We ran transition-state theory on ωB97M-V//r2SCAN+rVV10 on tricarbonyl(trimethylenemethane)ruthenium adsorbed on a full inhibitor layer of butanethiol (bound by BuSH + F* → C4H9S* + HF; 4.2 per nm²) on amorphous HfO2 with 6.7 F per nm² (1.19 nm² cell, gas at 10 Pa) (remark: not checked against measurements; one patch of a glass that a learned potential made; the slab has a lower form; with estimated vibrations) and found that its log10(equilibrium coverage) of the molecularly adsorbed species at 250 °C, as a fraction of sites and with reactions neglected is -7.1.